Computed values

| formula | symmetry | system | functional | remark | result |
|---|---|---|---|---|---|
| InTaSe4 | P2/c | - | r2SCAN | - | computed band gap 0.00 eV |
| trigonal NbTiMoS₆ | P3m1 | - | HSE06+D3(BJ) | - | volume 17.4 Å³/atom |
| hexagonal YRh₂Zn₃ | P6/mmm | - | PBEsol | - | bulk modulus 135 GPa |
| rhombohedral ordered Sr₀.₅Ca₀.₅Cl | R3̄m | - | LDA | - | elastic constant C13 32.27 GPa; elastic constant C33 51.94 GPa; elastic constant C44 3.87 GPa; Poisson's ratio (Hill average) 0.418; longitudinal speed of sound in a polycrystal 3.988 km/s; transverse speed of sound in a polycrystal 1.496 km/s |
| cubic perovskite CsMgCl3 | Pm-3m | at 1 GPa | r2SCAN | - | lowest optical phonon at the zone centre (negative if imaginary) 90.22 cm⁻¹; mean electronic relative permittivity 2.894; long-wavelength refractive index (mean over directions) 1.701; birefringence (extraordinary less ordinary index) 0.000 |
| trigonal Mo₃S₅Te | P3m1 | - | r2SCAN+rVV10 | - | volume 19.0 Å³/atom |
| hexagonal LaPt₄Pd | P6̄m2 | - | PBEsol | - | energy of formation -0.72 eV/atom |
| tetragonal VSn₃ | I4/mmm | - | PBEsol | - | volume 22.3 Å³/atom |
| BaHOI | P63mc | - | SG4 | without LO-TO splitting | top optical phonon 3624 cm-1 |
| orthorhombic TiNb₆Ga | Amm2 | - | PBEsol | - | lowest optical phonon at the zone centre (negative if imaginary) 61.75 cm⁻¹; electron-phonon coupling constant λ 1.008; electrons' mean free path at 300 K 2.161 nm |
| trigonal Nb₂W₂TiC₅ | P3m1 | - | r2SCAN | - | energy of formation -0.25 eV/atom |
| rhombohedral NaIO₃ | R3m | - | evGW0@r2SCAN | - | computed band gap 4.57 eV |
| orthorhombic HgSiS | Pmn2₁ | - | r2SCAN | - | shear modulus (Hill average) 8.91 GPa; Young's modulus (Hill average) 23.42 GPa; Poisson's ratio (Hill average) 0.314; longitudinal speed of sound in a polycrystal 2.314 km/s; transverse speed of sound in a polycrystal 1.205 km/s |
| monoclinic AlGaPSb | Cc | - | PBEsol | - | bulk modulus 67 GPa |
| trigonal Nb₆C₂N | P312 | - | PBEsol+DMFT | - | largest lasting moment of a d shell in the paramagnet 0.082 μB; largest instantaneous moment of a d shell 1.688 μB; mass enhancement of the quasiparticles 1.089 |
| solid hydrogen peroxide (HO) | P4₁2₁2 | biaxial ε∥ = +2.4%, (110) plane | rVV10 | - | computed smallest direct gap 4.335 eV |